First-principles data

| crystal | symmetry | case | method | remark | surface energy γ [J/m2] |
|---|---|---|---|---|---|
| NaO3Br | P213 | (001) surface, 13.3 Å film | DFT (r2SCAN) | - | 0.23 |
| Ni$_2$Cu$_3$ (10$\bar{1}$1) surface | R$\bar{3}$m, #166 | 8.6 Å film | DFT (PBE) | doubtful: it includes the strain energy of another functional's geometry | 1.87 |
| RhTaO$_4$ (110) surface | I4$_1$md, #109 | 7.1 Å film | SevenNet-l3i5+D3(BJ) (machine-learned potential) | - | 1.45 |
| B2 cesium bromide (110) surface | - | 12.0 Å film | DFT (PBEsol) | - | 0.15 |
| CoPd$_2$Ni (110) surface | Pmm2, #25 | 4.3 Å film | DFT (PBEsol) | - | 1.84 |
| C40 molybdenum disilicide (0001) surface | - | 11.0 Å film | revPBE | doubtful: it includes the strain energy of another functional's geometry | 1.90 |
| MnFe$_2$Co (11$\bar{2}$0) surface | P3m1, #156 | 7.3 Å film | DFT (PBEsol) | doubtful | 3.96 |
| Zn2SSe | P63mc | (10-10) surface, 3.4 Å film | PBE+D3 | doubtful: it includes the strain energy of another functional's geometry | 0.45 |
| ordered NiGe$_{0.5}$Si$_{0.5}$ (010) surface | Pmn2$_1$, #31 | 16.2 Å film | DFT (PBE) | - | 1.64 |
| chalcopyrite AGSe (110) surface | - | 8.4 Å film | DFT (PBEsol) | - | 0.34 |
| CaF2-type cobalt disilicide (111) surface | - | 18.4 Å film | DFT (PBEsol) | - | 1.73 |
| HfTiO4 | P21212 | (010) surface, 10.1 Å film | DFT (LDA) | doubtful: it includes the strain energy of another functional's geometry | 1.51 |